First-principles data

With r²SCAN+U, we obtain for LiSr3FeO6 in R-3c an electron density of states mass of 11 m_e, an effective density of conduction states at 300 K of 9.2e+20 per cm³, a distance to the next conduction band of its spin of 0.00 eV, a hole mass of 3.1 m_e, a hole density of states mass of 6.7 m_e and an effective density of valence states at 300 K of 4.4e+20 per cm³.

Calculations on orthorhombic Cd2PtO4 in Pbam, #55 with DFT (r2SCAN) yield an electron density of states mass of 0.28 m_e, an effective density of conduction states at 300 K of 3.7e+18 per cm³, a distance to the next conduction band of 0.48 eV, a hole mass of 1.3 m_e, a hole density of states mass of 1.3 m_e and an effective density of valence states at 300 K of 3.9e+19 per cm³.

With DFT (r2SCAN), we obtain for cubic TaFeRuGa in F-43m, #216 an electron density of states mass of 5.6 m_e, an effective density of conduction states at 300 K of 3.3e+20 per cm³, a distance to the next conduction band of 0.00 eV, a hole mass of 0.29 m_e, a hole density of states mass of 0.67 m_e and an effective density of valence states at 300 K of 1.4e+19 per cm³.

Calculations on monoclinic LaAg(CO3)2 in C2/c, #15 with DFT (r2SCAN) yield an electron density of states mass of 0.85 m_e, an effective density of conduction states at 300 K of 2e+19 per cm³, a distance to the next conduction band of 0.63 eV, a hole mass of 14 m_e, a hole density of states mass of 23 m_e and an effective density of valence states at 300 K of 2.8e+21 per cm³.